DFT results

r2SCAN run on SnCdCu2S3Se in Cm, neutral native sulfur interstitial (S_{i}), 32-atom cell, chemical potentials of the pure elements finished: ΔE_f = 1.77 eV
mTASK run on SnPbMgSe3(11-20) surface in P3m1, 6.2 Å thick film finished: calculated minimum vertical band gap = 1.399 eV
r²SCAN+rVV10 run on SnPbSTe(110) surface in P21/m, 11.0 Å thick film finished: calculated energy gap = 1.13 eV
PET-OMAD-S (machine-learned potential) run on Al5AuPtSr(100) surface in Imm2, 4.1 Å thick film finished: surface formation energy = 1.14 J/m2
PBEsol run on Zn2Sr2Sb2O in P63/mmc, neutral native strontium interstitial (Sr_{i}), 42 atoms/cell (remark: doubtful) finished: net μ_spin per cell = 0.261 μB, largest on-site spin moment = 0.007 μB
r2SCAN run on Pb2MgSe3 in P-3m1 finished: calculated widest band gap in the vicinity of the Fermi level = 0.494 eV, calculated ε(lowest unoccupied) − ε(highest occupied) = 0.494 eV
PBEsol run on Cu3InO2(010) surface in Cmce, 11.0 Å thick film finished: VBM depth below vacuum = 4.80 eV
HSE06 run on Hf2MoO6 in C2/m finished: net magnetic moment μ = 0.22 μB/atom
r²SCAN+D3(BJ) run on BiSF in Pnma, neutral F vacancy, 24-atom cell finished: calculated widest band gap in the vicinity of the Fermi level = 1.484 eV, calculated ε(lowest unoccupied) − ε(highest occupied) = 0.000 eV
HSE06 run on Co2Fe3(001) surface in I4/mmm, 21.1 Å thick film finished: density of states N(E) averaged over approximately E_F ± 0.2 eV = 0.289 states/eV per atom, spin polarization around the Fermi energy = -18.79 %, largest on-site spin moment = 3.418 μB
r2SCAN run on AgCo3Nb2 in Ama2 finished: density of states N(E) averaged over approximately E_F ± 0.4 eV = 1.156 states/eV per atom
r2SCAN run on Ti2Hf3C2N3(010) surface in Imm2, 4.5 Å thick film finished: surface formation energy = 1.77 J/m2